First-principles data

r2SCAN ΔSCF run on amorphous HfO2 between Ti3AlC(001) electrodes, Hf atom (bonded to 6 O at 2.00 to 2.30 Å; bonded to the added O; 2.7 Å into the amorphous HfO2 from the electrode's outer plane) at interstitial O (1.8 Å into the amorphous HfO2 from the electrode's outer plane) in a stack (remark: atoms' shifts narrowly missed their lab check; one small model of the interface; the stack's own moments are left out; a final state screened by an electron from the metal, up to 1 eV under the poorly screened one; the oxide's binding energies are probably too high) finished: difference of the Hf 4f binding energy from that of gaseous HfF4 (the solid's counted from the Fermi level, and the gas's from the vacuum level) = -8.45 eV